CaMg9Au2 (I41/amd) / DFT-r2SCAN / ΔH_f: -0.3 eV/atom
Mg4Co7P6 (Im-3m) / DFT-r2SCAN / ΔH_f: -0.5 eV/atom
Na3Cl (P4/mmm) / r²SCAN+rVV10 / ΔH_f: -0.9 eV/atom
TiTaW2 (F-43m) / DFT-r2SCAN / ΔH_f: 0.0 eV/atom
ThAu2Ge2 (I4/mmm) / DFT-r2SCAN / ΔH_f: -0.5 eV/atom
RhAu5Zn8 (I-4) / DFT-r2SCAN / ΔH_f: -0.2 eV/atom
CeBi2O4Cl (P4/mmm) / r²SCAN+U / ΔH_f: -2.3 eV/atom
LaCo12B6 (R-3m) / DFT-r2SCAN / ΔH_f: -0.2 eV/atom
KCuPuS3 (Cmcm) / DFT-r2SCAN / ΔH_f: -1.5 eV/atom
MoRh4Zn3 (P4/mmm) / DFT-r2SCAN / ΔH_f: -0.4 eV/atom
Sc6O5N (C2/m) / DFT-r2SCAN / ΔH_f: -3.0 eV/atom
Cs5Au4I (P4/mmm) / DFT-r2SCAN / ΔH_f: -0.6 eV/atom
Li3(N2H4)(BH4)3 (P21) / DFT-r2SCAN / ΔH_f: -0.3 eV/atom
CuTa4Se8 (P63/mmc) / DFT-r2SCAN / ΔH_f: -0.9 eV/atom
CsTi3Si2O(PO4)6 (C2/c) / r²SCAN+U / ΔH_f: -2.8 eV/atom
Ca6Au3Zn (P21/m) / DFT-r2SCAN / ΔH_f: -0.5 eV/atom
MnPt5Cu4 (Pmma) / DFT-r2SCAN / ΔH_f: -0.3 eV/atom
Rh2VIn (I4/mmm) / DFT-r2SCAN / ΔH_f: -0.4 eV/atom
Sr2GaBiAs (P21/m) / r²SCAN+rVV10 / ΔH_f: -0.9 eV/atom
Ti3FePd12 (P4/mmm) / DFT-r2SCAN / ΔH_f: -0.5 eV/atom
C8H16HgMnN12S8 (I-4) / r²SCAN+rVV10 / ΔH_f: -0.2 eV/atom
IrBrCl2 (Cm) / r²SCAN+rVV10 / ΔH_f: -0.6 eV/atom
MnMoF5 (C2/c) / r²SCAN+U / ΔH_f: -2.8 eV/atom
CsLi2P (Pmmn) / r²SCAN+rVV10 / ΔH_f: -0.7 eV/atom
La4IrIn (C2/c) / DFT-r2SCAN / ΔH_f: -0.5 eV/atom
Ag2TeO4 (Fddd) / DFT-r2SCAN / ΔH_f: -0.6 eV/atom
LiLu(CO3)2 (R-3) / DFT-r2SCAN / ΔH_f: -2.3 eV/atom
Nb14FePt (P4/mmm) / DFT-r2SCAN / ΔH_f: -0.1 eV/atom
MgPd3Sb (P2/m) / DFT-r2SCAN / ΔH_f: -0.5 eV/atom
FeCo5Ni12 (Cmmm) / DFT-r2SCAN / ΔH_f: 0.0 eV/atom
Tl3HgSe2 (C2/m) / r²SCAN+rVV10 / ΔH_f: -0.3 eV/atom
Ti2Pt9Ge (P4/mmm) / DFT-r2SCAN / ΔH_f: -0.7 eV/atom